{"formula": "ordered BaTe0.5Se0.5", "sg": "Pmmn", "xc": "HSE06", "computed direct band gap [eV]": 2.41, "computed band gap with SOC [eV]": 2.15, "computed spin-orbit-corrected direct band-gap energy [eV]": 2.17}
{"formula": "KMgTiCl6", "sg": "C2/c", "xc": "r²SCAN+U+rVV10", "computed direct band gap [eV]": 1.77}